crystal, space group, method, calculated band gap [eV]
Pt4TiGa3Ge4, P-43m, DFT-HSE06, 0.0